Calculated properties

Calculations on Ru₃IrO₈ in C2/m, monoclinic with r²SCAN yield an E_f of -1.16 eV atom⁻¹.

With GGA-PBE, we obtain for BaMg₄ in I4/mmm, tetragonal an E_f of -0.05 eV atom⁻¹.

With r²SCAN, we obtain for RbAgCl₂ in P3̄m1, trigonal (remark: doubtful: it includes the strain energy of another functional's geometry) an E_f of -1.36 eV atom⁻¹.

Calculations on CaAlVO5 in P3121 with PBE+U yield an E_f of -2.97 eV atom⁻¹.

With PBE+U, we obtain for BaV₂Nb₂O₉ in Cmc2₁, orthorhombic an E_f of -2.88 eV atom⁻¹.

Calculations on ordered Sn₀.₅Ge₀.₂Si₀.₃ in R3m, rhombohedral with GGA-PBE yield an E_f of 0.12 eV atom⁻¹.

Calculations on K₄PCl in P6̄m2, hexagonal with optB86b-vdW (remark: doubtful: it includes the strain energy of another functional's geometry) yield an E_f of -0.84 eV atom⁻¹.

Calculations on Sr2GdTaO6 in P21/c with PBE+U yield an E_f of -3.56 eV atom⁻¹.

Calculations on InGaAsSb in Pmm2 with GGA-PBE (remark: doubtful: it includes the strain energy of another functional's geometry) yield an E_f of -0.17 eV atom⁻¹.

Calculations on LaScAl2O6 in R3 with GGA-PBE yield an E_f of -3.24 eV atom⁻¹.

Calculations on Co2NiCu in P-6m2 with SevenNet-0 (machine-learned potential) yield an E_f of 0.07 eV atom⁻¹.

Calculations on Hf₂ZrO₆ in P3̄m1, trigonal with GGA-PBEsol yield an E_f of -3.51 eV atom⁻¹.

Calculations on Al₂B₄N₃Sb₃ in P3m1, trigonal with rev-vdW-DF2 yield an E_f of 0.42 eV atom⁻¹.

Calculations on Ge₂SbBiTe₅ in P3m1, trigonal with rVV10 yield an E_f of -0.13 eV atom⁻¹.

With GGA-PBEsol, we obtain for La3AgAu2O6 in C2/m an E_f of -2.24 eV atom⁻¹.

Calculations on InCoO₂ in P4₁2₁2, tetragonal with PBE+U yield an E_f of -1.28 eV atom⁻¹.

Calculations on Ga₆N₅P in P6̄m2, hexagonal with PET-OMat-S+D3(BJ) (machine-learned potential) yield an E_f of 0.20 eV atom⁻¹.

Calculations on Ta₈C₅ in R3̄m, rhombohedral with PET-MAD-S 1.6 (machine-learned potential) yield an E_f of -0.72 eV atom⁻¹.

Calculations on Bi₂O₃ in P4̄2₁c, tetragonal with GGA-PBEsol yield an E_f of -1.27 eV atom⁻¹. When Bi2O3 (P21/c) is measured, the formation enthalpy is -138 kcal/mol (298 K).

Calculations on Sb6AlP4As3 in R3m with GGA-PBEsol yield an E_f of 0.12 eV atom⁻¹.

With DFT-LDA, we obtain for MgGeO₂ in Pnma, orthorhombic (remark: doubtful: it includes the strain energy of another functional's geometry) an E_f of -2.15 eV atom⁻¹.

Calculations on CuIn in Pm3̄m, cubic with PBE+D3(BJ) (remark: doubtful: it includes the strain energy of another functional's geometry) yield an E_f of 0.18 eV atom⁻¹.

With MACE-MPA-0 (machine-learned potential), we obtain for Ta₃CB₂ in Amm2, orthorhombic an E_f of -0.34 eV atom⁻¹.

Calculations on ordered ZnSe₀.₅Te₀.₅ in P3m1, trigonal with GGA-PBEsol yield an E_f of -0.50 eV atom⁻¹.